inward diffusion of F at the N-terminated ε-TaN(10$\bar{1}$1) surface, 4.8 fluorine adatoms per square nanometer (4 per cell), all left on the surface but the most weakly bound, which moves from its best surface site to its best buried site no deeper than 2.15 Å by rev-vdW-DF2 + harmonic transition-state theory (remark: not checked against measurements; the saddle leads to a state with a displaced host atom) -> decimal logarithm of the rate constant k in reciprocal seconds at 200 °C -35.5, decimal logarithm of the rate constant k in reciprocal seconds at 300 °C -27.0, decimal logarithm of the rate constant k in reciprocal seconds at 400 °C -21.1
cubic GaSb (#216), under uniaxial compression along [100], all other stress components relaxed by HSE06 on r2SCAN geometries (remark: not checked against measurements) -> compressive strength of the perfect crystal (estimated at the strain of the r²SCAN stress peak) 6.39 GPa
Al–N bond rupture by aqueous H$_{3}$PO$_{4}$ attack on the [Al(OH)$_{3}$–NH$_{2}$]⁻ cluster used to model AlN in alkali, 3 additional explicit waters, etchant concentration 1 mol/L, via initial coordination of the entering group to the metal by ωB97M-V/C-PCM//B3LYP-D4 (remark: this method missed its lab check; the change with temperature is unreliable; the metal has fewer neighbors than in many solids, so may react far more easily than its film; the metal may hold too few waters; ωB97M-V's barriers on metals are below measured ones) -> common logarithm of the transition-state theory (TST) rate per bond per second in 1 molar etchant at 80 °C 10.8, common logarithm of the transition-state theory (TST) rate per bond per second in 1 molar etchant at 160 °C 11.3
amorphous In-Ga-O with In:Ga = 1:1, O atom (of a hydroxyl; neighbours Ga at 1.91 Å (which has 5 O), Ga at 1.99 Å (5 O); H at 0.989 Å; 0.99 Å from the defect) at interstitial H (charge -1; as a hydroxyl; nearest metals In at 2.4 Å, Ga at 2.4 Å, Ga at 2.5 Å, Ga at 2.8 Å and Ga at 3.1 Å) by HSE06 ΔSCF on r2SCAN geometries (remark: a learned potential made the glass; it may ionize in a larger cell; metals trap two of the electrons, and in HSE06 such forms are almost never as stable as charge +1; without the cell's charged background, about 0.2 eV higher per unit of positive charge) -> O 1s XPS binding energy shift vs. the mean over O atoms in the defect-free film 1.12 eV
amorphous In-Zn-O with In:Zn = 2:1, O atom (bonded to 4 In and 1 Zn; to 3 In and 1 Zn without the defect; 3.40 Å from the defect) at an O vacancy holding one H (charge -1; as H on metal; the missing O was bonded to 3 In and 1 Zn; nearest metals In at 1.8 Å, In at 2.3 Å, Zn at 2.7 Å, In at 3.7 Å and In at 3.8 Å) by HSE06 on r2SCAN geometries (remark: such values missed their lab check; a learned potential made the glass; it may ionize in a larger cell; metals trap two of the electrons, and in HSE06 such forms are almost never as stable as charge +1) -> ¹⁷O C_Q -1.52 MHz
unsupported 6-cation-layer (100) slab cleaved from ferroelectric o-ZrO$_{2}$ (Pca21), c-polar, 1×2 surface cell (51 Å²), clean faces, 1 La_Zr + 1 F_O, both at the outermost cation layer by one-shot HSE06 on r2SCAN+rVV10 orbitals and geometries (remark: not checked against measurements; the doped film is only metastable; the k-mesh can miss a band edge) -> E$_{vac}$ − E$_{VBM}$ at the surface closest to the dopants 7.56 eV, ionisation potential of the surface furthest from the dopants 8.34 eV, electron affinity of the surface near the dopants 2.34 eV, electron affinity (EA) at the face farther from the dopants 3.12 eV, calculated band gap E$_{g}$ (counting any surface states) 5.22 eV
HfF$_{4}$(100) with one added HfF$_{4}$ unit, reaction Hf* + 4 F* + 4 CH3OH(g) → Hf(OCH3)4(g) + 4 HF(g) at the added Hf atom (originally bonded to 6 F), in-plane supercell area: 1.52 nm2 by ωB97M-V//r2SCAN+rVV10 (remark: r2SCAN+rVV10 missed its lab check on which materials etch) -> overall ΔE per removed atom 3.94 eV
Rh(acac)(CO)$_{2}$* → Rh(CO)$_{2}$* + acac* on Rh(111) with 11.4 Al per nm² preadsorbed, 1.57 nm² cell, acac: acetylacetonate by harmonic transition-state theory on r2SCAN+rVV10//rev-vdW-DF2 (remark: the same calculation in rev-vdW-DF2 missed its lab check on clean surfaces' barriers; the surface itself rearranges; a bond is so stretched that an adsorbate may be little more than its pieces; it may split as it lands; the layer has a lower arrangement that the search missed; the barrier may be far too high, as the path may not begin at the reactant's lowest pose; the layer rearranges into a higher form than its reference, and a lower one may exist; the search may have missed a lower arrangement of the layer; the slab's lower magnetic state isn't used; may be too fast, as any rise to the separated fragments isn't counted) -> log10 of the forward rate constant in s⁻¹ at 200 °C 7.6, log10 of the forward rate constant in s⁻¹ at 300 °C 8.4, log10 of the forward rate constant in s⁻¹ at 400 °C 9.1